First-principles data

the gas-phase reaction [ZrCl4]2 → 2 ZrCl4 by r2SCAN-D4//PBE0-D3(BJ) (remark: not checked against measurements) -> reaction enthalpy for dissociation at 298 K 35.3 kJ mol⁻¹
gas-phase reaction [AgH]2 → 2 AgH by PBE0-D3(BJ) (remark: not checked against measurements) -> reaction enthalpy for dissociation at 298 K 105.4 kJ mol⁻¹, ΔS of reaction at T = 298 K and p = 1 bar 110 J/(mol K)
gas-phase reaction Mo2I8 → 2 MoI4 by PBE0-D3(BJ) (remark: not checked against measurements; a ground state's spin is unsure) -> reaction enthalpy for dissociation at 298 K 59.2 kJ mol⁻¹, molar reaction entropy at 298 K, 1 bar 173 J/(mol K)
gas-phase reaction [Ga(NMe2)3]2 → 2 Ga(NMe2)3 by r2SCAN-D4//PBE0-D3(BJ) (remark: not checked against measurements) -> reaction enthalpy for dissociation at 298 K 155.4 kJ mol⁻¹
the gas-phase reaction [Sr(OH)2]2 → 2 Sr(OH)2 by ωB97M(2)//PBE0-D3(BJ) (remark: not checked against measurements) -> reaction enthalpy for dissociation at 298 K 253.3 kJ mol⁻¹
gas-phase reaction [GaPh3]2 → 2 GaPh3 by r2SCAN-D4//PBE0-D3(BJ) (remark: not checked against measurements; the dimer is a loose pair) -> reaction enthalpy for dissociation at 298 K 61.4 kJ mol⁻¹
gas-phase reaction [Al(OEt)3]2 → 2 Al(OEt)3 by ωB97M(2)//PBE0-D3(BJ) (remark: not checked against measurements) -> reaction enthalpy for dissociation at 298 K 274.3 kJ mol⁻¹
gas-phase reaction [CaI2]2 → 2 CaI2 by r2SCAN-D4//PBE0-D3(BJ) (remark: not checked against measurements) -> reaction enthalpy for dissociation at 298 K 192.1 kJ mol⁻¹
the gas-phase reaction [AgEt]2 → 2 AgEt by ωB97M(2)//PBE0-D3(BJ) (remark: not checked against measurements) -> reaction enthalpy for dissociation at 298 K 80.5 kJ mol⁻¹
gas-phase reaction [BMe2(vinyl)]2 → 2 BMe2(vinyl) by ωB97M-V//PBE0-D3(BJ) (remark: not checked against measurements; the dimer is a loose pair) -> reaction enthalpy for dissociation at 298 K 15.4 kJ mol⁻¹, reaction free energy at 298 K and 1 bar -32 kJ mol⁻¹, reaction free energy at 500 K and 1 bar -66 kJ mol⁻¹, reaction free energy at 700 K and 1 bar -101 kJ mol⁻¹
gas-phase reaction [B(NCO)3]2 → 2 B(NCO)3 by r2SCAN-D4//PBE0-D3(BJ) (remark: not checked against measurements; the dimer is a loose pair) -> reaction enthalpy for dissociation at 298 K 19.8 kJ mol⁻¹
the gas-phase reaction [MoCp(CO)3]2 → 2 MoCp(CO)3 by PBE0-D3(BJ) (remark: not checked against measurements) -> reaction enthalpy for dissociation at 298 K 168.1 kJ mol⁻¹, ΔS of reaction at T = 298 K and p = 1 bar 241 J/(mol K)
gas-phase reaction [Ga(SiH3)3]2 → 2 Ga(SiH3)3 by r2SCAN-D4//PBE0-D3(BJ) (remark: not checked against measurements) -> reaction enthalpy for dissociation at 298 K 109.4 kJ mol⁻¹
gas-phase reaction [AlMe2(SMe)]2 → 2 AlMe2(SMe) by ωB97M-V//PBE0-D3(BJ) (remark: not checked against measurements) -> reaction enthalpy for dissociation at 298 K 178.2 kJ mol⁻¹, reaction free energy at 298 K and 1 bar 107 kJ mol⁻¹, reaction free energy at 500 K and 1 bar 61 kJ mol⁻¹, reaction free energy at 700 K and 1 bar 16 kJ mol⁻¹
gas-phase reaction [MoF4]2 → 2 MoF4 by r2SCAN-D4//PBE0-D3(BJ) (remark: not checked against measurements; a ground state's spin is unsure) -> reaction enthalpy for dissociation at 298 K 99.8 kJ mol⁻¹
gas-phase reaction [Ag(iPr-fmd)]2 → 2 Ag(iPr-fmd), iPr-fmd: N,N'-diisopropylformamidinato by ωB97M-V//PBE0-D3(BJ) (remark: not checked against measurements) -> reaction enthalpy for dissociation at 298 K 337.1 kJ mol⁻¹, reaction free energy at 298 K and 1 bar 270 kJ mol⁻¹, reaction free energy at 500 K and 1 bar 224 kJ mol⁻¹, reaction free energy at 700 K and 1 bar 179 kJ mol⁻¹